Calculated properties

- Hg2PoTe (P4/mmm), Sn substituting for Po, 1 in 8: r²SCAN density of states within about 0.4 eV of the Fermi level 0.525 states/eV per atom
- GeBi₂S₂Te₂ (R3m), 2D form, 1-layer-thick film: HSE12s theoretical smallest direct gap 1.534 eV
- (100)-oriented TiRhSi surface (Pnma), 6.2 Å thick layer: rev-vdW-DF2 density of states within about 0.2 eV of the Fermi level 0.735 states/eV per atom
- LaScC (Pmmn), point defect Ba_La, 1-in-12 replacement: r²SCAN density of states within about 0.4 eV of the Fermi level 0.797 states/eV per atom
- (110)-oriented MgRhCuSn surface (F4̄3m), 8.9 Å thick layer: r2SCAN+SOC (remark: doubtful: it includes the strain energy of another functional's geometry) surface energy 0.96 J/m2
- K₄ThO₄ (C2/m), point defect Oᵢ[0], 27-atom supercell: HSE theoretical gap between filled and empty levels 0.178 eV, net spin moment of the cell 2 μB, largest spin moment on one atom 0.943 μB
- TiMn2Ga5 (I4/mmm), (100) surface, 5.7 Å film: r²SCAN (remark: doubtful: the cells may be in different spin or electronic states, so their differences needn't come from the stated change) density of states within about 0.2 eV of the Fermi level 0.476 states/eV per atom, spin polarisation near the Fermi level -18.98 %
- La₂NiCuSi₄ (C2), point defect Al_Si (site 4 of 4), 1-in-16 replacement: GGA-PBEsol density of states within about 0.4 eV of the Fermi level 0.343 states/eV per atom